Calculated properties

FeTbSi [P4/nmm] | r²SCAN (remark: 4f levels left out) | calculated VBM–CBM gap: 0.0 eV
CdS [P63mc] | an optimally tuned hybrid with spin-orbit coupling | calculated VBM–CBM gap: 2.7 eV; vs lab value: CdS (phase not stated): band gap = 2.42 eV (direct, bulk)
PbSiTe₂ [Pm] | r²SCAN+rVV10 (remark: without spin-orbit coupling) | calculated VBM–CBM gap: 0.3 eV
BaHfSi3O9 [P-6c2] | HSE06 | calculated VBM–CBM gap: 6.5 eV
BiCa₂F [Cmcm] | HSE06 | calculated VBM–CBM gap: 1.0 eV
Ni₂MgTb₂ [P4/mbm] | r²SCAN+rVV10 (remark: 4f levels left out) | calculated VBM–CBM gap: 0.0 eV
CaB₂C₆ [Fmm2] | r²SCAN | calculated VBM–CBM gap: 0.7 eV
Cd₇MgO₈ [P3m1] | HSE06 | calculated VBM–CBM gap: 1.5 eV